Relaxed structures from a DFT study of As on Si's site next to B on C's site in SiC (P63mc)

They can include metastable forms and reference structures, such as a clean host or a free molecule. Learned potentials proposed many of the starting structures, and made any amorphous part.

A periodic cell (AsBC79Si79), relaxed in HSE06:
160
Lattice="-6.1558 10.6622 0 7.6948 -2.6655 -10.0772 -12.3116 -5.3311 0" pbc="T T T"
Si -3.078 -5.333 -10.075
C -6.17 -5.308 -8.188
C -3.064 -5.301 -8.185
C -7.695 -2.667 -8.19
C -4.619 -2.663 -8.188
C -1.537 -2.654 -8.189
C 1.528 -2.665 -8.19
C 4.585 -2.667 -8.189
C -9.219 -0.051 -8.199
C -6.154 0 -8.187
C -3.079 -0.002 -8.189
C 0.001 0.002 -8.19
C 3.077 -0.001 -8.189
B -10.802 2.682 -8.199
C -7.639 2.68 -8.198
C -4.605 2.666 -8.19
C -1.542 2.655 -8.19
C 1.541 2.662 -8.19
C -6.152 5.333 -8.189
C -3.081 5.329 -8.189
C -0.019 5.304 -8.187
Si -6.161 -3.551 -7.558
Si -3.072 -3.54 -7.558
Si -0.004 -3.549 -7.559
Si -7.676 -0.91 -7.554
Si -4.613 -0.892 -7.558
Si -1.536 -0.884 -7.559
Si 1.539 -0.889 -7.56
Si 4.619 -0.891 -7.558
As -9.227 1.774 -7.557
Si -6.123 1.772 -7.553
Si -3.072 1.772 -7.558
Si 0 1.775 -7.56
Si 3.079 1.774 -7.559
Si -4.615 4.444 -7.557
Si -1.547 4.429 -7.559
Si 1.518 4.43 -7.554
Si -7.693 4.468 -7.553
Si -3.091 7.11 -7.56
Si -4.62 -6.17 -7.541
Si -0.047 7.085 -7.542
C -7.692 -6.222 -5.662
C -9.234 -3.554 -5.664
C -6.158 -3.551 -5.662
C -3.078 -3.549 -5.663
C -10.774 -0.885 -5.662
C -7.693 -0.89 -5.661
C -4.618 -0.889 -5.665
C -1.538 -0.887 -5.666
C 1.539 -0.889 -5.666
C -6.151 1.776 -5.661
C -3.077 1.776 -5.664
C 0.001 1.778 -5.666
C -7.697 4.443 -5.659
C -4.618 4.442 -5.663
C -1.542 4.439 -5.664
C -6.159 7.109 -5.665
C -3.083 7.107 -5.665
C -12.331 1.766 -5.637
C -9.219 1.769 -5.61
C -10.773 4.465 -5.637
Si -6.158 -5.325 -5.031
Si -7.695 -2.669 -5.037
Si -4.618 -2.665 -5.039
Si -1.541 -2.664 -5.042
Si -9.232 -0.021 -5.02
Si -6.153 -0.002 -5.036
Si -3.079 -0.002 -5.042
Si 0.001 0.001 -5.043
Si 3.081 -0.003 -5.044
Si -10.796 2.678 -5.04
Si -7.674 2.675 -5.02
Si -4.611 2.667 -5.037
Si -1.539 2.666 -5.042
Si 1.538 2.665 -5.042
Si -9.236 5.34 -5.029
Si -6.155 5.334 -5.039
Si -3.078 5.331 -5.041
Si -0.009 5.329 -5.029
Si -4.618 7.996 -5.044
Si -1.547 7.994 -5.032
C -9.231 -5.332 -3.157
C -10.773 -2.661 -3.157
C -3.082 -0.002 -3.158
C -0.001 0.001 -3.157
C -1.539 2.668 -3.157
C -6.155 5.332 -3.15
C -3.077 5.331 -3.151
C -7.698 7.995 -3.157
C -4.615 7.995 -3.158
C -7.696 -2.665 -3.149
C -4.618 -2.665 -3.15
C -12.313 -0.005 -3.142
C -9.234 -0.002 -3.142
C -6.157 0 -3.149
C -13.854 2.667 -3.143
C -10.773 2.665 -3.149
C -7.692 2.667 -3.142
C -4.616 2.666 -3.15
C -12.314 5.333 -3.143
C -9.23 5.334 -3.143
Si -10.768 -4.439 -2.534
Si -7.695 -4.442 -2.519
Si -12.313 -1.781 -2.517
Si -9.235 -1.78 -2.514
Si -6.156 -1.778 -2.518
Si -3.078 -1.777 -2.52
Si -13.852 0.888 -2.517
Si -10.776 0.888 -2.516
Si -7.693 0.888 -2.515
Si -4.616 0.888 -2.519
Si -1.546 0.891 -2.531
Si -15.392 3.555 -2.523
Si -12.314 3.555 -2.517
Si -9.235 3.556 -2.517
Si -6.151 3.557 -2.515
Si -3.076 3.554 -2.52
Si -10.772 6.221 -2.517
Si -7.694 6.222 -2.517
Si -4.616 6.219 -2.524
Si -6.158 8.879 -2.534
C -10.76 -4.434 -0.653
C -1.554 0.896 -0.651
C -6.157 8.87 -0.654
C -12.312 -1.78 -0.622
C -9.233 -1.775 -0.622
C -6.156 -1.777 -0.624
C -13.851 0.888 -0.623
C -10.774 0.888 -0.623
C -7.695 0.89 -0.624
C -4.62 0.888 -0.626
C -15.391 3.555 -0.624
C -12.312 3.554 -0.622
C -9.235 3.553 -0.624
C -6.155 3.554 -0.623
C -3.078 3.554 -0.626
C -13.846 6.222 -0.623
C -10.771 6.22 -0.623
C -7.695 6.218 -0.624
C -4.615 6.215 -0.627
C -9.233 8.885 -0.625
Si -0.004 0.002 -0.052
Si -7.694 -2.662 -0.001
Si -12.312 -0.003 0
Si -9.234 0.002 0
Si -6.157 0.001 -0.001
Si -3.077 0.001 0
Si -13.85 2.665 -0.002
Si -10.773 2.664 0
Si -7.694 2.666 -0.001
Si -4.615 2.664 -0.001
Si -1.54 2.661 0.001
Si -15.389 5.338 -0.026
Si -12.307 5.331 -0.002
Si -9.233 5.33 -0.001
Si -6.157 5.331 -0.002
Si -3.077 5.328 -0.002
Si -10.771 7.998 0
Si -7.694 7.997 0
Si -4.622 7.993 -0.027

A periodic cell (AsBC79Si79, charge +1, net moment 1 μB), relaxed in HSE06:
160
Lattice="-6.1558 10.6622 0 7.6948 -2.6655 -10.0772 -12.3116 -5.3311 0" pbc="T T T"
Si -0.029 -5.338 -10.074
Si -3.078 0.002 -10.075
Si -10.77 2.666 -10.076
Si -4.637 2.655 -10.074
Si -1.519 2.654 -10.072
Si 0.028 5.323 -10.07
C -6.159 -5.332 -8.19
C -3.095 -5.328 -8.19
C -7.693 -2.667 -8.189
C -4.618 -2.662 -8.19
C -1.545 -2.66 -8.189
C 1.528 -2.667 -8.19
C 4.624 -2.672 -8.19
C -9.217 0 -8.19
C -6.152 0 -8.191
C -3.078 0.009 -8.187
C -0.001 -0.003 -8.191
C 3.077 -0.006 -8.189
C -10.771 2.667 -8.188
C -7.7 2.668 -8.189
C -4.625 2.661 -8.19
C -1.526 2.654 -8.188
C 1.546 2.663 -8.188
C -6.204 5.335 -8.189
B -3.073 5.283 -8.173
C 0.049 5.331 -8.185
Si -4.623 -6.22 -7.558
Si -6.156 -3.551 -7.559
Si -3.084 -3.552 -7.56
Si -0.018 -3.553 -7.551
Si -7.688 -0.89 -7.558
Si -4.615 -0.885 -7.56
Si -1.543 -0.884 -7.557
Si 1.535 -0.877 -7.551
Si 4.618 -0.876 -7.553
Si -9.232 1.775 -7.556
Si -6.168 1.773 -7.555
Si -3.077 1.788 -7.552
Si 0.014 1.771 -7.552
Si 3.082 1.776 -7.558
Si -7.725 4.443 -7.556
Si 1.571 4.441 -7.553
Si -4.706 4.439 -7.512
Si -1.451 4.431 -7.514
Si 0.015 7.104 -7.549
Si -3.084 7.197 -7.495
C -7.697 -6.223 -5.665
C -9.235 -3.559 -5.666
C -6.156 -3.555 -5.666
C -3.079 -3.553 -5.665
C -10.765 -0.89 -5.66
C -7.693 -0.889 -5.665
C -4.616 -0.885 -5.666
C -1.54 -0.886 -5.664
C 1.537 -0.891 -5.662
C -12.309 1.774 -5.657
C -9.233 1.776 -5.663
C -6.158 1.779 -5.665
C -3.078 1.786 -5.661
C 0.003 1.775 -5.661
C -10.775 4.442 -5.664
C -7.7 4.443 -5.663
C -6.157 7.106 -5.661
C -4.638 4.44 -5.633
C -1.517 4.438 -5.632
C -3.079 7.12 -5.637
Si -4.618 -2.664 -5.05
Si -6.157 -5.332 -5.047
Si -10.77 -2.667 -5.038
Si -7.698 -2.668 -5.048
Si -1.54 -2.665 -5.046
Si -12.298 -0.001 -5.022
Si -9.229 0 -5.038
Si -6.156 0.002 -5.047
Si -3.078 0.007 -5.047
Si -0.003 0 -5.037
Si 3.077 -0.002 -5.037
Si -13.838 2.667 -5.025
Si -10.769 2.666 -5.038
Si -7.697 2.666 -5.039
Si -4.622 2.661 -5.029
Si -1.534 2.661 -5.028
Si -9.235 5.331 -5.046
Si -6.169 5.332 -5.023
Si -3.076 5.32 -5.036
Si -4.629 7.999 -5.024
C -9.235 -5.332 -3.15
C -7.702 -2.668 -3.161
C -4.618 -2.664 -3.152
C -6.157 0.006 -3.159
C -3.077 0.006 -3.159
C -7.694 2.667 -3.15
C -12.318 5.328 -3.16
C -9.23 5.329 -3.159
C -7.689 7.996 -3.159
C -10.774 -2.666 -3.15
C -12.306 0.002 -3.139
C -9.233 0.002 -3.149
C 0 0 -3.149
C -13.849 2.665 -3.144
C -10.771 2.667 -3.149
C -4.618 2.664 -3.144
C -1.538 2.664 -3.143
C -6.16 5.333 -3.14
C -3.078 5.33 -3.149
C -4.618 7.996 -3.143
Si -6.17 -1.771 -2.561
Si -3.066 -1.77 -2.561
Si -10.774 6.207 -2.562
Si -10.773 -4.442 -2.519
Si -7.698 -4.442 -2.526
Si -12.311 -1.777 -2.516
Si -9.238 -1.775 -2.524
Si -13.849 0.886 -2.516
Si -10.77 0.891 -2.514
Si -7.697 0.891 -2.524
Si -4.617 0.888 -2.524
Si -1.537 0.889 -2.52
Si -15.389 3.554 -2.518
Si -12.31 3.553 -2.521
Si -9.233 3.553 -2.524
Si -6.157 3.554 -2.517
Si -3.078 3.553 -2.517
Si -7.696 6.221 -2.521
Si -4.617 6.218 -2.516
Si -6.154 8.887 -2.52
C -6.194 -1.758 -0.664
C -10.773 6.177 -0.664
C -9.196 8.903 -0.664
C -10.774 -4.441 -0.625
C -12.314 -1.775 -0.624
C -9.24 -1.773 -0.628
C -13.851 0.889 -0.623
C -10.772 0.893 -0.621
C -7.697 0.889 -0.627
C -4.617 0.886 -0.625
C -1.537 0.888 -0.624
C -15.388 3.556 -0.625
C -12.31 3.555 -0.626
C -9.233 3.554 -0.627
C -6.156 3.553 -0.623
C -3.079 3.554 -0.623
C -13.853 6.222 -0.628
C -7.694 6.221 -0.624
C -4.615 6.22 -0.623
C -6.151 8.887 -0.626
Si -10.78 -2.665 -0.001
Si -12.312 0.002 -0.001
Si -9.238 0.003 0.001
Si -6.161 0.02 -0.003
Si -3.074 0.019 -0.002
Si -16.922 2.665 0
Si -13.852 2.664 -0.001
Si -7.693 2.667 -0.002
Si -4.617 2.668 -0.002
Si -1.539 2.669 -0.002
Si -15.395 5.33 0
Si -6.15 5.33 0.001
Si -3.077 5.331 0
As -10.773 7.998 -0.035

A periodic cell (AsBC79Si79), relaxed in HSE06:
160
Lattice="-6.1558 10.6622 0 7.6948 -2.6655 -10.0772 -12.3116 -5.3311 0" pbc="T T T"
Si -4.615 -7.995 -10.075
Si -0.022 -5.338 -10.069
Si 1.534 -2.645 -10.068
Si 4.623 -2.644 -10.067
Si -3.077 -0.001 -10.076
Si -4.633 2.65 -10.068
Si -1.523 2.652 -10.068
Si 1.542 2.665 -10.076
As -3.078 5.332 -10.075
Si 0.022 5.326 -10.066
C -6.153 -5.32 -8.19
C -3.09 -5.331 -8.19
C -7.694 -2.667 -8.189
C -4.615 -2.662 -8.191
C -1.54 -2.665 -8.189
C 1.526 -2.639 -8.187
C 4.632 -2.636 -8.186
C -9.222 -0.001 -8.189
C -6.158 -0.01 -8.19
C -3.076 0.001 -8.189
C 0.001 0.001 -8.19
C 3.077 0.003 -8.189
C -4.636 2.639 -8.187
C -1.522 2.642 -8.187
C -10.772 2.667 -8.188
C -7.699 2.663 -8.189
C 1.543 2.665 -8.188
C -6.189 5.328 -8.188
C 0.034 5.33 -8.185
B -3.078 5.331 -8.148
Si -4.622 -6.218 -7.56
Si -3.079 -3.553 -7.562
Si 0.002 -3.555 -7.559
Si -6.152 -3.549 -7.561
Si -7.691 -0.893 -7.56
Si -4.614 -0.887 -7.561
Si -1.537 -0.888 -7.56
Si 1.533 -0.88 -7.557
Si 4.623 -0.874 -7.559
Si -9.234 1.776 -7.559
Si -6.163 1.763 -7.56
Si -3.078 1.78 -7.558
Si 0.005 1.768 -7.557
Si 3.079 1.777 -7.56
Si -7.711 4.443 -7.56
Si 1.556 4.443 -7.557
Si -0.001 7.108 -7.556
Si -4.66 4.418 -7.536
Si -1.496 4.42 -7.535
Si -3.077 7.157 -7.535
C -7.695 -6.216 -5.664
C -9.234 -3.555 -5.666
C -6.154 -3.552 -5.665
C -3.077 -3.554 -5.666
C -10.768 -0.889 -5.662
C -7.694 -0.889 -5.665
C -4.615 -0.887 -5.666
C -1.538 -0.888 -5.665
C 1.538 -0.886 -5.662
C -12.313 1.776 -5.66
C -9.235 1.777 -5.664
C -6.158 1.775 -5.665
C -3.078 1.782 -5.663
C 0.002 1.775 -5.662
C -10.775 4.443 -5.665
C -7.698 4.442 -5.665
C -6.152 7.106 -5.663
C -4.633 4.434 -5.638
C -1.522 4.434 -5.637
C -3.077 7.127 -5.638
Si -3.078 5.331 -5.052
Si -6.158 -5.331 -5.047
Si -7.697 -2.667 -5.048
Si -4.615 -2.664 -5.048
Si -1.534 -2.667 -5.048
Si -12.307 -0.001 -5.032
Si -9.232 0 -5.041
Si -6.156 0.002 -5.047
Si -3.076 0.006 -5.048
Si 0.001 0.001 -5.039
Si 3.077 0 -5.041
Si -13.85 2.67 -5.033
Si -10.774 2.665 -5.042
Si -7.696 2.665 -5.043
Si -4.621 2.664 -5.034
Si -1.535 2.665 -5.033
Si 1.539 2.666 -5.041
Si -9.233 5.329 -5.047
Si -6.16 5.329 -5.033
Si -4.616 8.001 -5.033
C -9.234 -5.331 -3.151
C -10.774 -2.666 -3.151
C -7.7 -2.667 -3.159
C -4.616 -2.665 -3.151
C -9.233 0.001 -3.151
C -6.156 0.004 -3.159
C -3.076 0.005 -3.159
C -10.771 2.666 -3.152
C -7.694 2.666 -3.153
C -12.315 5.329 -3.158
C -9.23 5.329 -3.159
C -3.078 5.331 -3.153
C -7.69 7.996 -3.159
C -12.307 0.002 -3.145
C 0 0 -3.15
C -13.848 2.668 -3.145
C -4.617 2.662 -3.145
C -1.538 2.663 -3.145
C -6.159 5.333 -3.144
C -4.619 7.999 -3.145
Si -6.167 -1.771 -2.552
Si -3.066 -1.77 -2.552
Si -10.773 6.208 -2.552
Si -10.773 -4.442 -2.52
Si -7.696 -4.443 -2.524
Si -12.312 -1.776 -2.52
Si -9.237 -1.776 -2.524
Si -13.851 0.888 -2.521
Si -10.771 0.89 -2.518
Si -7.696 0.89 -2.524
Si -4.616 0.888 -2.521
Si -1.537 0.89 -2.52
Si -15.389 3.554 -2.519
Si -12.311 3.552 -2.521
Si -9.233 3.553 -2.524
Si -6.156 3.554 -2.519
Si -3.078 3.556 -2.521
Si -7.695 6.221 -2.521
Si -4.615 6.219 -2.52
Si -6.153 8.887 -2.52
C -6.19 -1.758 -0.659
C -10.773 6.181 -0.659
C -9.2 8.905 -0.658
C -10.773 -4.442 -0.625
C -12.312 -1.775 -0.626
C -9.237 -1.775 -0.629
C -13.851 0.887 -0.626
C -10.771 0.89 -0.624
C -7.697 0.89 -0.629
C -4.617 0.887 -0.624
C -1.536 0.891 -0.625
C -15.388 3.555 -0.625
C -12.31 3.551 -0.627
C -9.233 3.552 -0.629
C -6.156 3.554 -0.624
C -3.078 3.554 -0.625
C -13.851 6.22 -0.627
C -7.695 6.221 -0.624
C -4.616 6.22 -0.624
C -6.152 8.888 -0.625
Si -13.85 -2.661 -0.001
Si -10.777 -2.665 -0.001
Si -12.311 0.002 -0.002
Si -9.235 0.001 0.001
Si -16.924 2.665 0
Si -13.851 2.662 -0.001
Si -7.694 2.666 0
Si -4.617 2.669 0.001
Si -15.392 5.33 0.001
Si -3.078 5.331 -0.001
